DFT results

bare Ru(0001), Br atom (bonded to Ti, and to Ru of the surface; one of 2 alike) of intact adsorbed TiBr4, coverage 0.99 per nm² by r²SCAN+rVV10 (remark: partly dissociated, with a bond stretched by over 18%) → bonded Br–Ti distance 2.53 Å, adsorbate–surface Br–Ru bond length 2.63 Å, perpendicular height above the outermost heavy atom of the adsorbate-free substrate 2.7 Å
a-Al2O3 functionalized with OH at 7.2 groups/nm², Br atom (bonded to Ti; accepting an H bond from O; one of 2 alike) of intact adsorbed TiBr4, θ = 0.90 nm⁻² by r²SCAN+rVV10 (remark: one small patch, and a learned potential made the glass; the surface is metastable, as it has a lower form; partly dissociated, with a bond stretched by over 18%; a bond of the surface opens) → bonded Br–Ti distance 2.40 Å, H-to-acceptor distance in the hydrogen bond received from oxygen 2.29 Å, perpendicular height above the outermost heavy atom of the adsorbate-free substrate 1.6 Å